Calculated properties

formula & space group & method & formation energy [eV/atom] \\
\hline
MoB$_{3}$As$_{5}$ & P3m1 & r2SCAN meta-GGA & -0.1 \\
Sr2OsC2 & Pnma & GGA-PBEsol & 0.0 \\